First-principles data

According to DD-RSH-CAM, the Na_Mg defect in ordered Mg0.125Zn0.875Se [F-43m] (ordered alloy) (remark: this charge state isn't settled) has a minimum Na–Se interatomic distance in charge state +1 of 2.54 angstrom, a displacement of Na from the lattice site in charge state +1 of 0.73 angstrom, a minimum Na–Se interatomic distance in charge state 0 of 2.64 angstrom and a displacement of Na from the lattice site in charge state 0 of 0.21 angstrom.
At the r2SCAN level, the Na_Mg defect in ordered Mg0.25Zn0.75Se [P-43m] (ordered alloy) shows a minimum Na–Se interatomic distance in charge state 0 of 2.67 angstrom and a displacement of Na from the lattice site in charge state 0 of 0.17 angstrom.